DFT results

compound	system	theory	remark	result
amorphous InGaZnO4 (cooled at 270 K/ps)	O atom (bonded to 4 Zn; 3.07 Å from the defect) at interstitial H (charge -1; as H on metal; nearest metals Zn at 1.6 Å, Zn at 2.0 Å, In at 2.7 Å, Ga at 2.8 Å and Zn at 3.1 Å)	LAK on r²SCAN geometries	such values missed their lab check; a learned potential made the glass; usually not the lowest form at this charge; includes a lasting rearrangement of the glass	¹⁷O QCC (C_Q) -2.48 MHz
amorphous indium gallium zinc oxide with an atomic ratio of In:Ga:Zn = 1:3:2	O atom (bonded to 2 Ga and 1 Zn; 2.87 Å from the defect) at interstitial H (charge -1; as a hydroxyl; nearest metals Ga at 2.4 Å, Zn at 2.5 Å, Zn at 2.5 Å, Zn at 2.7 Å and Ga at 2.7 Å)	DFT (r2SCAN)	such values missed their lab check; a learned potential made the glass; metals trap two of the electrons, and in HSE06 such forms are almost never as stable as charge +1; includes a lasting rearrangement of the glass	¹⁷O QCC (C_Q) 4.77 MHz; EFG asymmetry parameter η 0.58
amorphous In-Ga-Zn oxide (In:Ga:Zn = 2:1:1)	O atom (bonded to 2 In and 1 Ga; 2.81 Å from the defect) at interstitial H (charge +1; as a hydroxyl; nearest metals Zn at 2.5 Å, In at 2.5 Å, In at 2.6 Å, Ga at 2.7 Å and In at 3.1 Å)	HSE06 on r²SCAN geometries	such values missed their lab check; a learned potential made the glass	¹⁷O QCC (C_Q) 6.01 MHz